Calculated properties

Task: estimate the r2SCAN+rVV10 result for OH on clean Nb(110) (coverage 0.81 per nm², intact) (remark: this method missed its lab check).
Answer: adsorption energy (negative if bound) -5.20 eV

Q: What does HSE give for N_O–N_O in anatase titania (charge -1, spin 1/2, about C1 symmetry, nucleus: Ti with 2 N at 1.87 to 1.96 Å and 4 O at 1.96 to 2.04 Å, 1.96 Å from the atom with the most spin) (remark: this charge is never the stable one)?
A: The principal ⁴⁷Ti hyperfine value (smallest in size) is 2.37 MHz, the principal ⁴⁷Ti hyperfine value (middle in size) is 3.37 MHz, the principal ⁴⁷Ti hyperfine value (largest in size) is 3.61 MHz and the core-polarization part of the isotropic ⁴⁷Ti hyperfine coupling is -2.90 MHz.